When BiMgRbCl6 (No. 149) is calculated with MACE-MPA-0 (machine-learned potential) (remark: without LO-TO splitting), the highest-frequency Γ mode without LO–TO splitting is 267 cm^-1.
When Al8Au (No. 139) is calculated with EAM (force field) (remark: without LO-TO splitting), the highest-frequency Γ mode without LO–TO splitting is 253 cm^-1.
We ran SevenNet-l3i5 (machine-learned potential) on TaLaSr2O6 (No. 148) (remark: without LO-TO splitting) and found that its highest-frequency Γ mode without LO–TO splitting is 735 cm^-1.
We ran EAM (force field) on Ni4CoFe (No. 12) (remark: without LO-TO splitting) and found that its highest-frequency Γ mode without LO–TO splitting is 315 cm^-1.
We ran SevenNet-0+D3(BJ) (machine-learned potential) on InCd2SbO6 (No. 146) (remark: without LO-TO splitting) and found that its highest-frequency Γ mode without LO–TO splitting is 662 cm^-1.
When CaLaGeSn (No. 38) is calculated with PBEsol (remark: without LO-TO splitting), the highest-frequency Γ mode without LO–TO splitting is 188 cm^-1.
We ran MACE-MPA-0 (machine-learned potential) on Cd6SSeTe4 (No. 156) (remark: without LO-TO splitting) and found that its highest-frequency Γ mode without LO–TO splitting is 241 cm^-1.
When Pd8Fe (No. 139) is calculated with EAM (force field) (remark: without LO-TO splitting), the highest-frequency Γ mode without LO–TO splitting is 202 cm^-1.
We ran HSEsol on NiIr2Cu3 (Pmmm) (remark: without LO-TO splitting) and found that its highest-frequency Γ mode without LO–TO splitting is 248 cm^-1.
We ran MACE-MPA-0 (machine-learned potential) on Pb2Sn2CdS5 (R3m) (remark: without LO-TO splitting) and found that its highest-frequency Γ mode without LO–TO splitting is 232 cm^-1.
We ran MACE-MPA-0 (machine-learned potential) on ordered Sr0.5Ca0.5SnO3 (No. 123) (remark: without LO-TO splitting) and found that its highest-frequency Γ mode without LO–TO splitting is 773 cm^-1.
We ran MACE-MPA-0 (machine-learned potential) on Sc2Te3 (No. 167) (remark: without LO-TO splitting) and found that its highest-frequency Γ mode without LO–TO splitting is 236 cm^-1.